Calculated properties

[r²SCAN] Ac2O3 (space group #60): ΔE_f = -3.54 eV atom⁻¹
[r2SCAN+U] Ga3CrO6 (space group #11): ΔE_f = -2.23 eV atom⁻¹